Q: What does DFT-PBEsol give for randomly placed Al atoms on Cu sites in CuAl2 in I4/mcm (6.2 per 100 lattice sites, or 19% of the Cu sites)?
A: The RMS atomic displacement from lattice sites is 0.09 Å and the largest principal strain against the perfect crystal at equal volume (in any cell, uncertain by up to 2 points) is 0.5 %.